[r2SCAN] rhombohedral ordered Cs0.5K0.5Cl0.5I0.5 (#160), [1-100], [0001] shear strain component = +3.38%: calculated band gap Eg = 4.35 eV
[PBE+D3(BJ)] orthorhombic CdSn5O6 (#25), (001)-plane biaxial strain: -3%: calculated band gap Eg = 0.00 eV
[WC] tetragonal RhCuAl4 (#123), pressure: 2.5 GPa: calculated band gap Eg = 0.00 eV
[HSE06@PBE] trigonal ordered W0.25Mo0.75S1.75Se0.25 (#156), (0001)-plane biaxial strain: +1%: calculated band gap Eg = 1.01 eV
[vdW-DF-C09] hexagonal WRu (#187): calculated band gap Eg = 0.00 eV; vs measured: WRu (phase not stated): band gap 0 eV (a metal, no gap)
[HSE06@PBE] orthorhombic B5N2P3 (#44), (010)-plane biaxial strain: +2%: calculated band gap Eg = 1.57 eV
[r2SCAN+D4] orthorhombic CsHClF (#46), -1.5% biaxial strain in (010), no Poisson relaxation: calculated band gap Eg = 6.00 eV
[PBE+D3(BJ)] monoclinic ZrPtS4 (#10): calculated band gap Eg = 0.58 eV